Computed values

La6CoIr2 (space group P21/c) by r2SCAN meta-GGA → 5d-projected electron count per La site in the occupied bands 2.2, centroid of the occupied La 5d PDOS (EF = 0) -1.85 eV, 4f-projected electron count per La site in the occupied bands 0.2, centroid of the occupied La 4f PDOS (EF = 0) -1.83 eV, 3d-projected electron count per Co site in the occupied bands 8.0, centroid of the occupied Co 3d PDOS (EF = 0) -1.71 eV
AgCuGe2Te4 (space group Fmm2) by r²SCAN+rVV10 → 4p-projected electron count per Ge site in the occupied bands 2.4, 5s-projected electron count per Te site in the occupied bands 1.8, centroid of the occupied Te 5s PDOS (EF = 0) -11.67 eV, 5p-projected electron count per Te site in the occupied bands 4.3, centroid of the occupied Te 5p PDOS (EF = 0) -3.21 eV
cesium potassium rhodium chloride CsK₂RhCl₆ (space group Pmmn, #59) by r²SCAN+rVV10 → 5p-projected electron count per Cs site in the occupied bands 6.0, cesium 5p band centre (filled states only, valence band top at zero) -7.49 eV, 3p-projected electron count per K site in the occupied bands 6.0, potassium 3p band centre (filled states only, valence band top at zero) -12.48 eV, 4d-projected electron count per Rh site in the occupied bands 7.6, rhodium 4d band centre (filled states only, valence band top at zero) -1.91 eV
C16H26Cl2N4O4Pt (space group P-1) by r²SCAN+rVV10 → 2p-projected electron count per N site in the occupied bands 3.0, nitrogen 2p band centre (filled states only, valence band top at zero) -6.59 eV, 1s-projected electron count per H site in the occupied bands 0.7, hydrogen 1s band centre (filled states only, valence band top at zero) -4.99 eV, 5d-projected electron count per Pt site in the occupied bands 7.9, platinum 5d band centre (filled states only, valence band top at zero) -4.48 eV
C₁₅H₁₄BrNO (space group C2, #5) by r²SCAN+rVV10 → 2p-projected electron count per N site in the occupied bands 3.6, nitrogen 2p band centre (filled states only, valence band top at zero) -3.82 eV, 4p-projected electron count per Br site in the occupied bands 5.0, bromine 4p band centre (filled states only, valence band top at zero) -2.47 eV
sodium cobalt gold hydride Na₂CoAuH₆ (space group P3̄m1, #164) by r2SCAN meta-GGA → 3d-projected electron count per Co site in the occupied bands 8.0, cobalt 3d band centre (filled states only, valence band top at zero) -1.38 eV, 5d-projected electron count per Au site in the occupied bands 9.7, gold 5d band centre (filled states only, valence band top at zero) -3.33 eV, 1s-projected electron count per H site in the occupied bands 1.3, hydrogen 1s band centre (filled states only, valence band top at zero) -3.93 eV
Ti₂Pt₂GaAl intermetallic (space group P6̄m2, #187) by r2SCAN meta-GGA → 3d-projected electron count per Ti site in the occupied bands 2.8, centroid of the occupied Ti 3d PDOS (EF = 0) -2.10 eV, 5d-projected electron count per Pt site in the occupied bands 8.9, centroid of the occupied Pt 5d PDOS (EF = 0) -4.20 eV, 4s-projected electron count per Ga site in the occupied bands 1.2, centroid of the occupied Ga 4s PDOS (EF = 0) -7.53 eV
BaPd5Bi3 (space group Cmcm) by r2SCAN meta-GGA → 6p-projected electron count per Bi site in the occupied bands 3.5, centroid of the occupied Bi 6p PDOS (EF = 0) -3.38 eV
Ra(XeF2)5(AsF6)2 (space group Fmmm) by r2SCAN meta-GGA → 2p-projected electron count per F site in the occupied bands 5.5, fluorine 2p band centre (filled states only, valence band top at zero) -2.72 eV
MgNiO₉P₂Sn (space group Pnma, #62) by r²SCAN+U → 3d-projected electron count per Ni site in the occupied bands 8.2, nickel 3d band centre (filled states only, valence band top at zero) -2.43 eV, 5s-projected electron count per Sn site in the occupied bands 0.6, tin 5s band centre (filled states only, valence band top at zero) -8.11 eV, 5p-projected electron count per Sn site in the occupied bands 0.9, tin 5p band centre (filled states only, valence band top at zero) -5.75 eV
CaSc₂Au₂ intermetallic (space group P4/mbm, #127) by r2SCAN meta-GGA → 3d-projected electron count per Sc site in the occupied bands 1.9, centroid of the occupied Sc 3d PDOS (EF = 0) -1.81 eV, 5d-projected electron count per Au site in the occupied bands 9.6, centroid of the occupied Au 5d PDOS (EF = 0) -5.08 eV
C₃H₅NS₂ (space group P1̄, #2) by r²SCAN+rVV10 → 3p-projected electron count per S site in the occupied bands 4.1, sulfur 3p band centre (filled states only, valence band top at zero) -2.33 eV
Ba2Mn3Bi2O2 (space group I4/mmm) by r2SCAN meta-GGA → 5p-projected electron count per Ba site in the occupied bands 5.9, centroid of the occupied Ba 5p PDOS (EF = 0) -13.93 eV, 3d-projected electron count per Mn site in the occupied bands 5.4, centroid of the occupied Mn 3d PDOS (EF = 0) -4.09 eV, 6s-projected electron count per Bi site in the occupied bands 1.8, centroid of the occupied Bi 6s PDOS (EF = 0) -11.60 eV
lanthanum iron zirconium nitride LaFeZr₂N₄ (space group Cmcm, #63) by r2SCAN meta-GGA → 5d-projected electron count per La site in the occupied bands 1.5, centroid of the occupied La 5d PDOS (EF = 0) -3.91 eV, 4f-projected electron count per La site in the occupied bands 0.3, centroid of the occupied La 4f PDOS (EF = 0) -2.61 eV, 3d-projected electron count per Fe site in the occupied bands 6.4, centroid of the occupied Fe 3d PDOS (EF = 0) -3.07 eV
vanadium chromium germanide V₂CrGe (space group P4₂/mmc, #131) by r2SCAN meta-GGA → 3d-projected electron count per V site in the occupied bands 4.0, centroid of the occupied V 3d PDOS (EF = 0) -1.65 eV, 3d-projected electron count per Cr site in the occupied bands 5.2, centroid of the occupied Cr 3d PDOS (EF = 0) -2.02 eV, 4s-projected electron count per Ge site in the occupied bands 1.3, centroid of the occupied Ge 4s PDOS (EF = 0) -9.80 eV
magnesium manganese fluoride Mg₂MnF₆ (space group P4₂/mnm, #136) by r²SCAN+U → 3d-projected electron count per Mn site in the occupied bands 5.1, manganese 3d band centre (filled states only, valence band top at zero) -1.73 eV, 2p-projected electron count per F site in the occupied bands 5.8, fluorine 2p band centre (filled states only, valence band top at zero) -4.48 eV